First-principles data

Pd2Au(001) surface (No. 15) (6.9 Å slab) was studied in r2SCAN, where its work function φ equals 5.42 eV. Within HSE06, the (10-10) surface of CoPt5 (P-62m) (8.2 Å film) is found to have a work function φ of 4.92 eV. TiVIn (No. 107) was studied in rSCAN (remark: doubtful: it includes the strain energy of another functional's geometry), where its mixing energy relative to V2In and Ti2In in the I4/mmm structure equals -26.09 meV/atom. Within r2SCAN, GeSi11 (No. 157) is found to have a length of lattice vector a of 6.658 angstrom and a cell parameter along the c axis of 6.359 angstrom. Within PET-OMat-S (machine-learned potential), InGa2N2As (No. 44) is found to have an incompressibility of 100 GPa. YbAl2Ge2(0001) surface (No. 164) (6.7 Å slab) was studied in r2SCAN (remark: 4f levels left out), where its density of electronic states g(E) within roughly 0.2 eV on either side of the Fermi level equals 2.898 states/eV per atom. Within PBEsol, a neutral tin monovacancy (VSn) (site 2 of 2) in ordered Sn0.25Si0.75 (No. 1) (32-atom simulation cell, Sn-rich chemical potentials) is found to have a defect formation energy of 3.04 eV. Within PBEsol, tantalum-site tungsten (WTa) (next to 5 As, 3 P and 3 Ta) in Ta3MoAs4P4 (No. 8) (1 in every 9 substituted) is found to have a density of electronic states g(E) within roughly 0.4 eV on either side of the Fermi level of 0.358 states/eV per atom. Within PBEsol, Mg2CdHgTe3Se (P1) is found to have a directional harmonic mean hole mass ⟨1/mh*⟩⁻¹ of 0.245 m₀, a modulus of rigidity (Hill average) of 13.16 GPa, an isotropic Young's modulus in the Voigt–Reuss–Hill (VRH) scheme of 35.64 GPa, a frequency of the highest optical mode at Γ in the computed cell of 276.0 cm^-1, a mixing energy relative to Mg2CdHgTe4 and Mg2CdHgSe4 in the I-4 structure of 5.349 meV/atom and a Hill-averaged Poisson ratio of 0.354. Au substituting for Ni in Ir2CoNiAl4 (P4/mmm) (1 in 4) was studied in r2SCAN+rVV10, where its density of electronic states g(E) within roughly 0.4 eV on either side of the Fermi level equals 0.298 states/eV per atom, its DOS spin polarization near EF equals 21.44 %, its net spin magnetisation per cell equals 3.531 Bohr magnetons and its maximum site-projected spin moment equals 1.141 Bohr magnetons. Zr substituting for Pt in VPt3 (Pm-3m) (1 in 24) was studied in HSE06, where its energy of substitution equals -1.27 eV. Within PBEsol, a neutral Mn-on-Si antisite (site 3 of 3) in Mn11Si5 (Pm-3m) (32-atom cell) (remark: doubtful) is found to have a density of electronic states g(E) within roughly 0.4 eV on either side of the Fermi level of 1.045 states/eV per atom, a DOS spin polarization near EF of 52.71 %, a net spin magnetisation per cell of 5.837 Bohr magnetons and a maximum site-projected spin moment of 2.224 Bohr magnetons. Cd2Zn2S3Se(11-20) surface (No. 160) (10.0 Å slab) was studied in mBEEF, where its E_vac − E_VBM equals 6.32 eV. Within PBEsol, Hg2Zn2S3Se(010) surface (No. 8) (10.0 Å slab) is found to have a surface energy γ of 0.28 J/m2. A neutral nickel monovacancy (VNi) (site 2 of 5) in TaNi14Ga (No. 123) (32 atoms per supercell) was studied in r2SCAN, where its mean radial shift ⟨Δr⟩ of the defect's first neighbours (negative if inward) equals -0.022 angstrom and its greatest distance moved by any host atom equals 0.048 angstrom. Arsenic-site zinc (ZnAs) in La2Pt3As (No. 69) (1 in every 6 substituted) was studied in HSEsol, where its density of electronic states g(E) within roughly 0.4 eV on either side of the Fermi level equals 0.383 states/eV per atom. Neutral interstitial gallium (Ga_i) in GaAl6BN8 (No. 216) (32-atom host supercell, chemical potentials taken from the elemental phases) was studied in rSCAN (remark: doubtful: it includes the strain energy of another functional's geometry), where its defect formation energy equals 5.08 eV. Within PBEsol, the (010) surface of Pd2Bi (Cmc21) (18.2 Å film) is found to have a density of electronic states g(E) within roughly 0.2 eV on either side of the Fermi level of 0.430 states/eV per atom. Within PET-OMat-S (machine-learned potential), Co3Cu4 (No. 107) is found to have an elastic stiffness coefficient c44 of 97.01 GPa, a Hill-averaged Poisson ratio of 0.329, a polycrystalline longitudinal sound velocity of 5.224 km/s, a polycrystalline shear wave velocity of 2.639 km/s and a Debye temperature from elastic wave velocities of 391.2 K. The (001) surface of CsHg2InSe4 (I222) (13.8 Å film) was studied in PBEsol, where its theoretical min. direct gap equals 1.628 eV. The (010) surface of ScAlGe (Cmcm) (19.6 Å film) was studied in LDA, where its density of electronic states g(E) within roughly 0.2 eV on either side of the Fermi level equals 0.356 states/eV per atom. Within HSE06, neutral interstitial potassium (K_i) in CsK2Cu3Sb2 (No. 166) (32 atoms per supercell) is found to have a theoretical maximum gap around the Fermi energy of 1.181 eV and a theoretical ε(lowest unoccupied) − ε(highest occupied) of 0.000 eV. Rb4PtP2 (C2/m) was studied in r2SCAN, where its density of electronic states g(E) within roughly 0.4 eV on either side of the Fermi level equals 0.707 states/eV per atom. Within HSE06, tungsten-site hafnium (HfW) in WCrCo2 (No. 123) (1 in every 8 substituted) is found to have an energy of substitution of -0.20 eV. Ce2Ni2Sn(001) surface (No. 71) (3.9 Å slab) was studied in v2-sregTM, where its work function φ equals 2.41 eV. Sc4SiPS2(100) surface (No. 119) (10.5 Å slab) was studied in PBEsol, where its work function φ equals 3.75 eV. Within PET-OMAD-S (machine-learned potential), ordered Sr0.8Ca0.2S(100) surface (No. 139) (4.2 Å slab) is found to have a surface energy γ of 0.74 J/m2. The neutral hydrogen interstitial (H_i) in Rb3KZn2Ge2 (No. 6) (32 atoms per supercell) was studied in r2SCAN+D3(BJ) (remark: doubtful), where its net spin magnetisation per cell equals 0.250 Bohr magnetons and its maximum site-projected spin moment equals 0.010 Bohr magnetons. Within HSE06, the (11-20) surface of SrCa3Cu4 (P3m1) (8.3 Å film) (remark: doubtful: it includes the strain energy of another functional's geometry) is found to have a surface energy γ of 0.68 J/m2. Within mBEEF, CrPdAs(010) surface (No. 62) (5.7 Å slab) is found to have a net magnetic moment μ of 1.19 Bohr magnetons per atom. CoAgAl5 (No. 8) was studied in PBEsol, where its density of electronic states g(E) within roughly 0.4 eV on either side of the Fermi level equals 0.445 states/eV per atom, its DOS spin polarization near EF equals -12.64 % and its maximum site-projected spin moment equals 0.554 Bohr magnetons. A neutral tellurium monovacancy (VTe) (4-fold site) in Cu2ZrSTe2 (No. 2) (24 atoms per supercell) was studied in PBEsol0 (remark: doubtful: the moment doesn't fit the electron count, so bands are partly filled on this k-mesh), where its theoretical maximum gap around the Fermi energy equals 0.534 eV, its theoretical ε(lowest unoccupied) − ε(highest occupied) equals 0.000 eV, its net spin magnetisation per cell equals 1.5 Bohr magnetons and its maximum site-projected spin moment equals 0.617 Bohr magnetons.